DFT results

Crystal & System & Theory & Remark & ¹⁷O C_Q [MHz] \\
\hline
a-InGaZnO4 at a low density of 5.53 g/cm³ & O atom (bonded to 2 Ga and 1 Zn at 1.81 to 2.02 Å), quenched structure 5, no defects & LAK on r2SCAN geometries & such values missed their lab check; a learned potential made the glass & 4.21 \\